crystal & case & theory & remark & shortest Zr-O bond distance [Å] & largest bonded Zr–O distance [Å] & bond length between surface Zr and adsorbate O [Å] \\
\hline
hydroxylated ($\bar{1}$11) surface of monoclinic ZrO$_2$ with 4.5 bridging OH groups per nm² & surface Zr atom (bonded to 6 O, and to O of the adsorbate; 1.3 Å below the adsorbate-free surface's top heavy atom) beside the adsorbed product of the step O-Hf(NEtMe)3* + H2O → O-Hf(NEtMe)2(OH)* + HNEtMe (earlier: Hf(NEtMe)4 binds at O-H and loses NEtMe as HNEtMe), adsorption density 0.75 nm⁻² & r2SCAN+rVV10 & the product may have lower forms & 2.06 & 2.24 & 2.21 \\